Calculated properties

With HSE06, we obtain for Na₂Se₂O₇ (space group P-1, No. 2) a calculated Eg of 5.30 eV.